First-principles data

In the lab, MgO (Fm-3m) shows an electron affinity of 1 eV. We ran HSEsol on the (110) rock-salt MgO surface (4.5 Å thick) and found that its EA is 2.91 eV.
When the (001) ScLuO3 surface (C2/m) (17.6 Å thick) is calculated with DFT-PBEsol, the computed band gap is 3.70 eV.